Computed values

Compound, Symmetry, System, Theory, Remark, Result
hexagonal Ga2SeS, P-6m2, -, r²SCAN+rVV10, -, calculated band gap 1.5 eV
trigonal Cr5Te8, P-3m1, -, PBE, -, lattice constant a 7.870 Å; lattice constant c 6.169 Å; density 6.427 g/cm³; mean distance to the nearest neighbour 2.729 Å; shortest distance from Cr to its first shell of neighbours 2.713 Å; longest distance from Cr to its first shell of neighbours 3.084 Å
SiGa, F-43m, -, PET-OMat-S (machine-learned potential), -, formation energy 0.3 eV per atom
rhombohedral ZnFeTe2, R3m, -, LDA, not the ground state, density 6.157 g/cm³; mean distance to the nearest neighbour 2.525 Å; lattice constant a 4.147 Å; lattice constant c 20.45 Å; mean distance from the Fe site to its 4 nearest neighbours 2.508 Å
tetragonal NbHfCN, P4/mmm, -, PBEsol, -, elastic Debye temperature 617.0 K
Zr3GeO8, P-4m2, -, MACE-MPA-0+D3(BJ) (machine-learned potential), without LO-TO splitting, highest zone-center phonon frequency 660 cm⁻¹
monoclinic Ti2ZrN3, C2/m, (010) in-plane biaxial strain of -1.2%, r2SCAN, -, lattice constant a 13.35 Å; lattice constant b 3.115 Å; lattice constant c 6.106 Å; density 6.158 g/cm³; mean distance to the nearest neighbour 2.114 Å; shortest distance from N to its first shell of neighbours 2.098 Å
cubic RuHfSi, F-43m, -, MACE-MPA-0 (machine-learned potential), -, shear modulus (Hill average) 46.76 GPa; Young's modulus (Hill average) 126.9 GPa; elastic constant C11 224.0 GPa; elastic constant C12 110.2 GPa; elastic constant C44 41.01 GPa; Poisson's ratio (Hill average) 0.357
Pb3Sc2O5F2, I4/mmm, -, r2SCAN, -, hole mass (harmonic mean over directions) 0.885 m_e
trigonal LuScO3, P3m1, "+2.4% biaxial strain in (0001), no Poisson relaxation", PBEsol, -, calculated band gap 3.5 eV
LiGaAsCl, I212121, -1% biaxial strain in the (010) plane, PBE, -, strain normal to the (010) plane 0.802 %
trigonal Pt3Ti2Se10, P-3m1, (0001) in-plane biaxial strain of +1.2%, optB88-vdW, doubtful, density of states within about 0.4 eV of the Fermi level 0.306 states/eV per atom